Calculated properties

Q: What does DFT (PBE) give for ordered Sn₀.₅Si₀.₅C (No. 156) ((0001) biaxial strain, ε = -2.4%)?
A: The hole mass (harmonic mean over directions) is 0.480 m_e, the energy relative to the unstrained cell is 20.88 meV/atom and the mean in-plane stress, positive in tension is -10.44 GPa.

Task: estimate the DFT (PBE) result for PbAs2S4 (Pnma).
Answer: hole mass (harmonic mean over directions) 0.853 m_e

Q: What does DFT (LDA) give for the rubidium calcium cadmium chloride Rb₄Ca₃CdCl₁₂ (No. 229) ([001] axis strained uniaxially by -0.75%) (remark: doubtful)?
A: The hole mass (harmonic mean over directions) is 1.473 m_e.

Q: What does BLYP give for the aluminum indium nitride Al₆InN₇ (No. 166) (external pressure of 6 GPa)?
A: The hole mass (harmonic mean over directions) is 0.823 m_e.

Q: What does DFT (PBEsol) give for a two-dimensional (2D) nanosheet of In₄Ga₂Se₅S (biaxially strained in plane by -0.75%)?
A: The hole mass (harmonic mean over directions) is 2.711 m_e, the energy relative to the unstrained cell is 1.021 meV/atom and the mean in-plane stress, positive in tension is -0.607 N/m.

Q: What does DFT (PBEsol) give for Pb2BiVO6 (Pmm2) (remark: doubtful)?
A: The hole mass (harmonic mean over directions) is 1.429 m_e.

Task: estimate the AM05 result for ordered Si₀.₂₅Ge₀.₇₅C (No. 215).
Answer: hole mass (harmonic mean over directions) 0.461 m_e

Q: What does DFT (LDA) give for ScInGa2O6 (R3) (-1.5% biaxial strain in the (0001) plane, other dimensions held) (remark: doubtful)?
A: The hole mass (harmonic mean over directions) is 2.241 m_e and the energy relative to the unstrained cell is 8.730 meV/atom.

Q: What does GLLB-SC give for PbGeCSe (No. 160) (external pressure of 2 GPa)?
A: The hole mass (harmonic mean over directions) is 0.479 m_e.

Task: estimate the PBE+D3(BJ) result for GaAl₂P₂Sb (No. 44).
Answer: hole mass (harmonic mean over directions) 0.238 m_e

Task: estimate the GFN1-xTB (tight binding) result for WMoS3Se (P3m1) (+1% biaxial strain in the (0001) plane).
Answer: hole mass (harmonic mean over directions) 0.626 m_e, energy relative to the unstrained cell 2.218 meV/atom and mean in-plane stress, positive in tension 1.964 GPa

Task: estimate the WC+SOC result for a two-dimensional (2D) nanosheet of SnSSe.
Answer: hole mass (harmonic mean over directions) 0.418 m_e

Q: What does DFT (PBE) give for the scandium yttrium oxide ScYO₃ (No. 167) (external pressure of 5 GPa)?
A: The hole mass (harmonic mean over directions) is 0.826 m_e.

Q: What does GLLB-SC give for In2O3 (Fdd2) (remark: doubtful)?
A: The hole mass (harmonic mean over directions) is 1.433 m_e.

Task: estimate the DFT (r2SCAN) result for HfNF (F-43m) (remark: doubtful).
Answer: hole mass (harmonic mean over directions) 1.293 m_e

Task: estimate the DFT (PBEsol) result for the magnesium gallium aluminum oxide MgGaAlO₄ (No. 74).
Answer: hole mass (harmonic mean over directions) 1.642 m_e

Q: What does DFT (LDA) give for ordered GeS₀.₅Se₀.₅ (No. 31)?
A: The hole mass (harmonic mean over directions) is 0.268 m_e, the shear modulus (Hill average) is 30.99 GPa, the Young's modulus (Hill average) is 76.44 GPa and the Poisson's ratio (Hill average) is 0.233.

Task: estimate the GLLB-SC result for the sodium silver chloride NaAgCl₂ (No. 164) ((0001) biaxial strain, ε = -2.25%) (remark: doubtful).
Answer: hole mass (harmonic mean over directions) 1.407 m_e

Task: estimate the DFT (r2SCAN) result for In2ScAlN4 (Cm) (+1% uniaxial strain along [100]) (remark: doubtful).
Answer: hole mass (harmonic mean over directions) 1.483 m_e

Task: estimate the DFT (r2SCAN) result for spinel CdIn₂O₄ (remark: doubtful).
Answer: hole mass (harmonic mean over directions) 3.362 m_e

Task: estimate the DFT (PBE) result for Cd₂Zn₆SeS₅Te₂ (No. 35) ((001) biaxial strain, ε = -1%) (remark: doubtful).
Answer: hole mass (harmonic mean over directions) 0.259 m_e

Task: estimate the PBE+D3(BJ) result for ZnSiO₃ (No. 155) (remark: doubtful).
Answer: hole mass (harmonic mean over directions) 1.337 m_e

Task: estimate the DFT (r2SCAN) result for CaZnO2 (Cmmm).
Answer: hole mass (harmonic mean over directions) 3.518 m_e

Task: estimate the MS2 result for the scandium gallium aluminum oxide Sc₂GaAlO₆ (No. 146) (under biaxial strain of +3% in the (0001) plane, other dimensions fixed) (remark: doubtful).
Answer: hole mass (harmonic mean over directions) 1.099 m_e

Task: estimate the DFT (r2SCAN) result for Zn₃SiGe₂N₆ (No. 12) (remark: doubtful).
Answer: hole mass (harmonic mean over directions) 0.649 m_e

Q: What does DFT (r2SCAN) give for ordered AlSe₀.₇₅S₀.₂₅ (No. 156) ((0001) biaxial strain, ε = -1.5%)?
A: The hole mass (harmonic mean over directions) is 0.501 m_e.

Task: estimate the DFT (LDA) result for ordered W₀.₂₅Mo₀.₇₅Se₂ (No. 187).
Answer: hole mass (harmonic mean over directions) 1.023 m_e

Q: What does rSCAN give for Mg₂GeSiN₄ (No. 7) (uniaxially strained by +2% along [100], zero transverse strain)?
A: The hole mass (harmonic mean over directions) is 1.605 m_e.

Q: What does vdW-DF2 give for hexagonal K₃Sb (external pressure of 1 GPa) (remark: doubtful)?
A: The hole mass (harmonic mean over directions) is 1.122 m_e.

Q: What does SCAN give for the copper lead oxide Cu₂PbO₂ (No. 15) (remark: doubtful)?
A: The hole mass (harmonic mean over directions) is 1.662 m_e.

Q: What does DFT (PBEsol) give for the scandium lutetium aluminum sulfide ScLuAl₂S₆ (No. 14)?
A: The hole mass (harmonic mean over directions) is 0.560 m_e.

Q: What does DFT (PBEsol) give for glaserite-type K₃NaCr₂O₈ ((101̄0) biaxial strain, ε = -1%) (remark: doubtful)?
A: The hole mass (harmonic mean over directions) is 3.413 m_e.